oxygen vacancy in TiN(001)/a-HfO2/TiN(001) stack with oxygen content raised by 5.2 atoms per nm² (2.1 Å from the outermost atomic plane of the electrode at interface 1, coordinated by 1 Hf and 1 Ti, 8.6×10¹³ cm⁻²) was studied in r2SCAN (remark: one site in one model; not checked against measurements), where its E^f at EF of the metal electrode, vs. O2 molecules equals 3.62 eV, its scavenging energy to move this site's O into the electrode (negative if favourable), on an inner site of the electrode's N, which is pushed towards the interface or into it equals 4.10 eV and its ΔE_seg of O from this site to the nearer interface (negative = favourable) equals 1.78 eV.